{"formula": "bare Mo(110)", "case": "surface Mo atom (bonded to 10 Mo, and to C and Co of the adsorbate; 0.1 Å above the adsorbate-free surface's top heavy atom; one of 2 alike) beside intact adsorbed CoCp(CO)2, coverage 0.89 per nm²", "xc": "RPBE ΔSCF on r²SCAN+rVV10 geometries", "remark": "its lab check passed, but had no case like this", "binding energy Eb of the molybdenum 3d5/2 level with respect to the Fermi energy after calibration to one experimental line [eV]": 227.84, "Mo 3d5/2 binding energy shift relative to the substrate peak [eV]": -0.05}